{"compound": "H atom transfer from adsorbed C₂H₂ to the Si-terminated (112) surface of tetragonal WSi₂, leaving CHC*", "method": "harmonic transition-state theory on rev-vdW-DF2", "remark": "this method missed its lab check on barriers", "log10 of the forward rate coefficient in s⁻¹ at 200 °C": 5.0, "log10 of the forward rate coefficient in s⁻¹ at 300 °C": 6.5, "log10 of the forward rate coefficient in s⁻¹ at 400 °C": 7.5, "300 °C reverse rate constant per site at unit coverages, log10(k/s⁻¹)": 2.4, "log10 of the reactive uptake coefficient per gas-surface collision at T = 300 °C": 0.0}